First-principles data

DD-RSH-CAM run on monoclinic double perovskite Sr2InNbO6, nitrogen incorporated on the oxygen sublattice, 4e Wyckoff site, (x, y, z) = (0.19, 0.21, 0.46) (remark: further charges may be stable) finished: transition level ε(3+/2+) measured from the VBM = 2.27 eV, transition level ε(3+/2+) measured down from the CBM = 4.27 eV, transition level ε(2+/0) measured from the VBM = 2.68 eV, transition level ε(2+/0) measured down from the CBM = 3.85 eV, transition level ε(0/-) measured from the VBM = 2.79 eV, transition level ε(0/-) measured down from the CBM = 3.75 eV
HSE run on MgW0.9Mo0.1O4 (P2/c), random alloy finished: computed E_g (with SOC) = 4.53 eV, computed smallest direct gap = 4.59 eV, computed E_g bowing factor = 2.69 eV
r²SCAN+rVV10 with HSE06 band edges run on BaGa2Se4 (Cccm, no. 66), antisite selenium on the gallium sublattice finished: transition level ε(+/0) measured from the VBM = 1.05 eV, transition level ε(+/0) measured down from the CBM = 1.76 eV, transition level ε(0/-) measured from the VBM = 1.49 eV, transition level ε(0/-) measured down from the CBM = 1.32 eV, transition level ε(-/2-) measured from the VBM = 2.18 eV, transition level ε(-/2-) measured down from the CBM = 0.63 eV
r²SCAN run on Cu6TaNbS8(110) (P-4m2, no. 115), terminated by a half-occupied layer of Cu, with 4 S beneath finished: vertical relaxation of surface copper (negative towards the centre of the slab) = -0.27 Å
r²SCAN+rVV10 with HSE06 band edges run on rock-salt BaTe, antimony incorporated on the tellurium sublattice finished: number of unpaired electrons in the +1 charge state = 2, number of unpaired electrons in the 0 charge state = 1, number of unpaired electrons in the -1 charge state = 0.00
r²SCAN with HSE06 band edges run on Bi4Ta2O11 (P-1), O vacancy, site 2i at 0.48 0.45 0.69 (remark: further charges may be stable) finished: transition level ε(2+/0) measured from the VBM = 2.77 eV, transition level ε(2+/0) measured down from the CBM = 1.29 eV
r²SCAN+rVV10 run on CuAuBr2Cl2 (C2/c, no. 15) finished: formation energy from the elements = -0.41 eV/atom
r²SCAN run on Ca3GeO(001) (Pnma, no. 62), terminated by 2 Ca, with Ca beneath (remark: The ionisation energy lies outside the usual range, so it may be wrong) finished: E_CBM − E_SS (lowest unoccupied surface state) = 0.28 eV, isotropic surface stress f (tensile positive) = 0.7 N/m
r²SCAN run on ordered Sc1.5Al0.5N (P63/mmc, no. 194) finished: Sc–N nearest-neighbor distance = 2.19 Å, Sc–Al nearest-neighbor distance = 3.04 Å
r²SCAN+rVV10 with HSE06 band edges run on ordered Cd0.75Zn0.25Te (P-43m, no. 215), antisite tellurium on the cadmium sublattice, in the growth regime where the defect forms most readily (remark: further charges may be stable) finished: ΔH_f (E_F = E_VBM + E_g/2) = 1.53 eV
r²SCAN run on Nb4AlC3 (P63/mmc), (10-10) surface, ending in Nb2AlC2 over Nb4C2 finished: vertical relaxation of surface niobium (negative towards the centre of the slab) = -0.18 Å, vertical relaxation of surface aluminum (negative towards the centre of the slab) = -0.24 Å, vertical relaxation of surface carbon (negative towards the centre of the slab) = -0.17 Å
r²SCAN run on ordered Mg0.25Zn0.75Se(110) (P-43m, no. 215), MgZnSe2-terminated, with Zn2Se2 beneath, from the bulk band edges finished: IP = 5.99 eV
DD-RSH-CAM run on Ca3Ge2P4 (P21/c, no. 14), hydrogen in an interstitial position finished: transition level ε(+/-) measured from the VBM = 1.23 eV, transition level ε(+/-) measured down from the CBM = 0.23 eV
r²SCAN+rVV10 with HSE06 band edges run on ordered Mg0.5Zn0.5Se (Pmn21, no. 31), lithium incorporated on the magnesium sublattice, in the growth regime where the defect forms most readily (remark: further charges may be stable) finished: ΔH_f (E_F = E_VBM + E_g/2) = 0.07 eV
r²SCAN+rVV10 run on Ba2MnTe3 (Pnma) finished: formation energy from the elements = -1.62 eV/atom
r²SCAN+rVV10 run on Ag3NbSe2S2(010) (Cmm2, no. 35), terminated by a half-occupied layer of Ag, with S beneath finished: E_CBM − E_SS (lowest unoccupied surface state) = 0.20 eV, isotropic surface stress f (tensile positive) = 0.2 N/m
r²SCAN run on ordered Ga0.25Al1.75O3 (R-3, no. 148) finished: Al–O nearest-neighbor distance = 1.85 Å, Ga–O nearest-neighbor distance = 1.90 Å
r²SCAN+rVV10 run on CaAg2RhCl8 (P2/m) finished: Rh–Cl nearest-neighbor distance = 2.36 Å, Ag–Cl nearest-neighbor distance = 2.55 Å, Ca–Cl nearest-neighbor distance = 2.65 Å
r²SCAN with HSE06 band edges run on GaAs, molybdenum incorporated on the gallium sublattice, in the growth regime where the defect forms most readily finished: ΔH_f (E_F = E_VBM + E_g/2) = 2.28 eV
r²SCAN run on AgxCu1−xAlO2 (x = 0.5) (R-3m, no. 166), random solid solution finished: cell volume per atom = 10.4 Å3/atom
r²SCAN+rVV10 with HSE06 band edges run on Ag2SnSe2S (Cmc21, no. 36), selenium-site vacancy, in the growth regime where the defect forms most readily (remark: further charges may be stable) finished: ΔH_f (E_F = E_VBM + E_g/2) = 0.92 eV
r²SCAN+rVV10 run on Ge2Sb2Te5(20-1) (Cm, no. 8), terminated by a half-occupied layer of Te, with Sb beneath and, on the other side, terminated by a half-occupied layer of Te, with Te and Ge beneath finished: mean surface energy γ = 0.39 J/m2, mean tensile surface stress averaged over in-plane directions = -0.3 N/m
r²SCAN run on Ba2RhN2 (I4/mmm), (001) surface, ending in BaN over Rh finished: vertical relaxation of surface nitrogen (negative towards the centre of the slab) = -0.01 Å, vertical relaxation of surface barium (negative towards the centre of the slab) = 0.07 Å
r²SCAN with HSE06 band edges run on ordered GaAs0.875P0.125 (F-43m, no. 216), hydrogen in an interstitial position, in the growth regime where the defect forms most readily finished: ΔH_f (E_F = E_VBM + E_g/2) = 1.98 eV
RPA+ on r²SCAN's orbitals run on GaN, magnesium hopping between interstitial positions, q = +2 (remark: this method missed its lab check) finished: 3D migration barrier = 2.15 eV
HSE run on SrBiSe2F(112) (P4/nmm, no. 129), terminated by Se (out of SrSe), with Bi, a half-occupied layer of F, Se, Sr (out of SrSe) and SrSe beneath, from the bulk band edges finished: IP = 5.34 eV
r²SCAN+rVV10 run on Hg5TeS4 (P3m1), neutral S vacancy, site 1b at 1/3 2/3 0.98, S-rich finished: energy of formation = 1.20 eV
r²SCAN with HSE06 band edges run on Lu2Sn2O7 (Fd-3m, no. 227), lutetium interstitial (remark: further charges may be stable) finished: number of unpaired electrons in the +3 charge state = 0.00, number of unpaired electrons in the +2 charge state = 1
r²SCAN+rVV10 with HSE06 band edges run on Cd3Te2Se (Cc, no. 9), nitrogen incorporated on the tellurium sublattice, Wyckoff position 4a at (0.38, 0.25, 0.64), chemical potentials most favourable to the defect finished: E_f(q = 0, E_F = E_VBM) = 3.59 eV, E_f(q = -1, E_F = E_VBM) = 3.65 eV
r²SCAN+U+rVV10 run on Mn(OH)Cl(101) (Pnma, no. 62), Cl-terminated, with Cl and H beneath finished: offset of occupied surface levels above the VB edge = 0.53 eV, isotropic surface stress f (tensile positive) = 0.7 N/m
HSE run on zinc-blende BeS, aluminum incorporated on the beryllium sublattice finished: transition level ε(+/0) measured from the VBM = 3.99 eV, transition level ε(+/0) measured down from the CBM = 0.10 eV
r²SCAN with HSE06 band edges run on Tb3CuSnS7 (P63, no. 173), terbium-site vacancy finished: PL band width W(300 K) for electron capture by the -2 state = 0.35 eV